Computed values

When PtSiS (Pc) is calculated with r²SCANh, the net spin moment is 0.00 Bohr magnetons per atom.